DFT results

| Formula | System | Theory | Remark | Result |
|---|---|---|---|---|
| CH₂CCH(CH₂)O/Rh(100) | - | rev-vdW-DF2 | this method missed its lab check | formation energy (against CH4(g), H2O(g) and H2(g)) 3.77 eV |
| PtO(cod) adsorbed on Pt(111) | cod: 1,5-cyclooctadiene | rev-vdW-DF2 | this method missed its lab check | formation energy (against Pt(s), CH4(g), H2O(g) and H2(g)) 7.61 eV |
| COOH on I/Mo(321) at an I precoverage of 5.4 atoms/nm² | 1.11 nm² cell | rev-vdW-DF2 | this method missed its lab check on clean surfaces | formation energy (against H2O(g), CH4(g) and H2(g)) 1.39 eV; change in adsorption energy from the clean surface (positive if weaker) 1.02 eV |
| Al vacancy near the SiO₂/Al₀.₂₅Ga₀.₇₅N interface, polar faces of Al₀.₂₅Ga₀.₇₅N | 5.8 Å into the Al0.25Ga0.75N from interface 1, the metal face, (0001), of Al0.25Ga0.75N against SiO2, at a site bonded to 4 N, Fermi level at the VBM of Al0.25Ga0.75N, against fcc Al | HSE06 | one site in one model; not converged with the cell's size; a hybrid's energy for a metal is a doubtful reference; not checked against measurements | formation energy (charge -2) 13.11 eV |
| O_i in the interfacial region of Si₂N₂O on Si(001) | 3.8 Å into the Si from interface 2, bonded to 2 Si at charge 0, Fermi level at the VBM of Si, against O2 molecules | HSE06 | one site in one model; not checked against measurements | formation energy (charge 0) -3.07 eV |
| N vacancy close to the Al₀.₂₅Ga₀.₇₅N(0001)/Al₂O₃ interface | 0.9 Å into the Al0.25Ga0.75N from interface 2, the N face, (000-1), of Al0.25Ga0.75N against Al2O3, at a site bonded to 1 Al + 3 Ga, Fermi level at the VBM of Al0.25Ga0.75N, against N2 molecules | HISS | one site in one model; not checked against measurements | formation energy (charge +2) -1.64 eV; formation energy (charge +1) -0.20 eV; formation energy (charge 0) 3.96 eV; formation energy (charge -1) 8.53 eV |
| W on Hf's site near the interface of monoclinic HfO2(001) on amorphous SiO2 | 1.1 Å into the monoclinic HfO2 from interface 2, at a site bonded to 7 O, Fermi level at the VBM of monoclinic HfO2, against bcc W and hcp Hf | HISS | one site in one model; a hybrid's energy for a metal is a doubtful reference; not checked against measurements | formation energy (charge +2) -1.30 eV; formation energy (charge +1) 2.10 eV; formation energy (charge 0) 6.32 eV; formation energy (charge -1) 12.07 eV |
| SiH₃SiHSiH₃ adsorbed on the CO-precovered Si-terminated Mo₃Si(110) surface (3.0 CO/nm²) | 1.35 nm² cell | rev-vdW-DF2 | this method missed its lab check on clean surfaces; an adsorbate has partly split | formation energy (against SiH4(g) and H2(g)) -2.11 eV; change in adsorption energy from the clean surface (positive if weaker) -0.01 eV |
| In vacancy near the HfO₂/InAs(001) interface with In termination | 3.5 Å into the InAs from interface 2, the lower cation-terminated (001) face of InAs against HfO2, at a site bonded to 4 As, Fermi level at the VBM of InAs, against tetragonal In | HISS | one site in one model; a nearby site is lower; a lower state of another sort isn't counted; a hybrid's energy for a metal is a doubtful reference; not checked against measurements | formation energy (charge -3) 5.53 eV |
| interstitial O atom close to the interface between SiO₂ and 4H-SiC(11-20) | 0.0 Å into the amorphous SiO2 from interface 1, bonded to 3 Si at charge +2, bonded to 2 Si at charge -2, Fermi level at the VBM of 4H-SiC, against O2 molecules | r²SCAN | one site in one model; the defect moves or rebonds away from this site; not checked against measurements | formation energy (charge -1) 1.86 eV; formation energy (charge -2) 3.42 eV |
| O adatom on the Ir(111) surface with an initial CN areal density of 6.8 nm⁻² | 1.03 nm² cell | r2SCAN+rVV10//rev-vdW-DF2 | the same calculation in rev-vdW-DF2 missed its lab check on clean surfaces; the layer rearranges into a higher form than its reference, and a lower one may exist; the search may have missed a lower arrangement of the layer | formation energy (against H2O(g) and H2(g)) 1.36 eV; change in adsorption energy from the clean surface (positive if weaker) 0.94 eV |
| V_Si near the interface of HfO₂ over SiO₂ on Si₀.₇₅Ge₀.₂₅(001) biaxially strained to Si | 1.6 Å into the Si0.75Ge0.25 from interface 4, the lower (001) face of Si0.75Ge0.25 against SiO2, at a site bonded to 4 Si, Fermi level at the VBM of Si0.75Ge0.25, against Si | HSE06 | one site in one model; includes a wider rearrangement of the stack; not checked against measurements | formation energy (charge -1) 2.95 eV; formation energy (charge -2) 3.88 eV |
| O interstitial (O_i) near the interface, o-Hf₀.₅Zr₀.₅O₂(100) on a-Al₂O₃ | 0.6 Å into the orthorhombic Hf0.5Zr0.5O2 from interface 1, bonded to 1 Hf + 1 O + 1 Zr at charge 0, bonded to 2 Al + 1 Hf + 1 Zr at charge -2, Fermi level at the VBM of orthorhombic Hf0.5Zr0.5O2, against O2 molecules | HISS | one site in one model; the defect moves or rebonds away from this site; its depth differs with its charge; not checked against measurements | formation energy (charge -2) 7.30 eV |
| CH₂CC on Co/Si-terminated CoSi₂(110) | - | RPBE//rev-vdW-DF2 | the same calculation in rev-vdW-DF2 missed its lab check | formation energy (against CH4(g) and H2(g)) 4.93 eV |
| interstitial O near the interface of amorphous HfO2 on amorphous Al2O3 | 5.5 Å into the amorphous Al2O3 from interface 1, bonded to 1 Al + 1 O at charge +1, bonded to 3 Al at charge -2, Fermi level at the VBM of amorphous HfO2, against O2 molecules | HSE06 | one site in one model; not checked against measurements | formation energy (charge +1) 0.36 eV; formation energy (charge 0) 1.42 eV; formation energy (charge -1) 3.20 eV |
| Ni(cyclo[CCHCHCHCH])(NO) adsorbed on Al-terminated NiAl(100) | - | optB88-vdW//rev-vdW-DF2 | the same calculation in rev-vdW-DF2 missed its lab check; an adsorbate's ring lies on the surface, and has nearly left its metal; some starts fell apart, so it may be short-lived | formation energy (against Ni(s), CH4(g), NH3(g), H2O(g) and H2(g)) 5.35 eV |
| Ni(CH₂CHCH) adsorbate on a Ni/Si-terminated NiSi(010) slab (bulk axes b < a < c) | - | r2SCAN+rVV10//rev-vdW-DF2 | the same calculation in rev-vdW-DF2 missed its lab check | formation energy (against Ni(s), CH4(g) and H2(g)) 1.95 eV |
| CH₃O on O/Ru(0001) at an O precoverage of 5.9 atoms/nm² | 1.02 nm² cell | r2SCAN+rVV10//rev-vdW-DF2 | the same calculation in rev-vdW-DF2 missed its lab check on clean surfaces | formation energy (against CH4(g), H2O(g) and H2(g)) 0.62 eV; change in adsorption energy from the clean surface (positive if weaker) 0.30 eV |
| CCC on Al/Ru-terminated RuAl(110) | - | rev-vdW-DF2 | this method missed its lab check | formation energy (against CH4(g) and H2(g)) 4.77 eV |
| CH₂C(CH)CH₂ on Hf/N-terminated HfN(100) | - | rev-vdW-DF2 | this method missed its lab check | formation energy (against CH4(g) and H2(g)) 3.56 eV |
| interstitial O near the interface of SiO2 on Si3N4 | 3.0 Å into the amorphous SiO2 from interface 1, bonded to 2 Si at charge 0, bonded to 2 Si at charge -2, Fermi level at the VBM of amorphous Si3N4, against O2 molecules | HISS | one site in one model; the defect moves or rebonds away from this site; not checked against measurements | formation energy (charge 0) 1.03 eV |
| substitutional Zn on an Hf site near the amorphous HfO₂/amorphous InGaZnO₄ interface | 0.5 Å into the amorphous HfO2 from interface 2, at a site bonded to 8 O, Fermi level at the VBM of amorphous InGaZnO4, against hcp Zn and hcp Hf | HISS | one site in one model; not converged with the cell's size; a hybrid's energy for a metal is a doubtful reference; not checked against measurements | formation energy (charge 0) 9.89 eV |
| silicon vacancy close to the Si(001)/Al₂O₃ interface | 3.0 Å into the Si from interface 2, the lower (001) face of Si against Al2O3, at a site bonded to 4 Si, Fermi level at the VBM of Si, against Si | HSE06 | one site in one model; includes a wider rearrangement of the stack; not converged with the cell's size; an unsure charge correction; not checked against measurements | formation energy (charge -4) 8.15 eV |
| SiH3SiH2SiH2 adsorbed on Si-terminated NbSi2(10-12) precovered with 13.7 Si per nm² | 1.53 nm² cell | rev-vdW-DF2 | this method missed its lab check on clean surfaces; the layer has a lower arrangement that the search missed | formation energy (against SiH4(g) and H2(g)) -0.90 eV |
| Hf on In's site near the interface of amorphous HfO2 on amorphous In2O3 | 1.2 Å into the amorphous In2O3 from interface 1, at a site bonded to 5 O, Fermi level at the VBM of amorphous In2O3, against hcp Hf and tetragonal In | r²SCAN | one site in one model; not checked against measurements | formation energy (charge +1) -6.85 eV |
| Al(CH3)2 adsorbed on Al-terminated γ-TiAl(110) precovered with 17.5 Al per nm² | 1.37 nm² cell | rev-vdW-DF2 | this method missed its lab check on clean surfaces; an adsorbed state may be short-lived | formation energy (against Al(s), CH4(g) and H2(g)) 0.79 eV; change in adsorption energy from the clean surface (positive if weaker) 0.23 eV |
| CH₃CH₂CH* on Si-terminated Mo₅Si₃(110) | - | optB88-vdW//rev-vdW-DF2 | the same calculation in rev-vdW-DF2 missed its lab check | formation energy (against CH4(g) and H2(g)) 1.69 eV |
| O interstitial in low-density amorphous InGaZnO₄ (5.53 g/cm³) | at a site where it rests at charge 0 as a peroxide ion, with O bonded to Zn at 2.00 Å, In at 2.16 Å, and O bonded to Zn at 2.06 Å, Zn at 2.11 Å, In at 2.28 Å, Fermi level at the conduction band minimum, against ½O2 | r²SCAN | a learned potential made the glass; not checked against measurements, and a related check on crystals missed; one site in one model; includes a lasting rearrangement of the glass | formation energy (charge -2) -0.96 eV |
| Ga at the As site near the interface of pseudomorphic In₀.₅Ga₀.₅As on an InP(001) substrate | 6.7 Å into the In0.5Ga0.5As from interface 1, at a site bonded to 2 Ga + 2 In, Fermi level at the VBM of In0.5Ga0.5As, against α-Ga and grey As | HISS | one site in one model; a hybrid's energy for a metal is a doubtful reference; not checked against measurements | formation energy (charge 0) 2.44 eV; formation energy (charge -1) 2.98 eV; formation energy (charge -2) 3.90 eV |
| cyclo[CH₂CH₂CH₂CH₂CH] on Si/Ti-terminated (131)-oriented TiSi₂ (C54 structure type, axes chosen so that a < b < c) | - | r2SCAN+rVV10//rev-vdW-DF2 | the same calculation in rev-vdW-DF2 missed its lab check | formation energy (against CH4(g) and H2(g)) 3.47 eV |
| H-occupied O vacancy in amorphous In-Nb oxide with In:Nb = 5:1 | mean over sites, Fermi level at the conduction band minimum, against ½O2 and ½H2 | HISS | a learned potential made the glass; not checked against measurements; single trapped electrons weren't searched, and may be lower in hybrids | formation energy (charge +1) 3.64 eV |
| an O vacancy in amorphous In-La oxide (In:La = 5:1) | mean over sites, Fermi level at the conduction band minimum, against ½O2 | r²SCAN | a learned potential made the glass; not checked against measurements | formation energy (charge +2) 2.80 eV |